When the Cd_Ga–Mn_Ga pair in GaN (charge +1, spin 1, about Cs symmetry, nucleus: Cd with 4 N at 2.15 to 2.28 Å, part of the defect, 3.24 Å from the atom with the most spin) is calculated with PBEsol on HSE06 geometries (remark: the isotropic part lacks core polarization), the isotropic hyperfine parameter a(¹¹¹Cd) is -18.4 MHz and the b(¹¹¹Cd) [A∥ = a + 2b] is -2.84 MHz.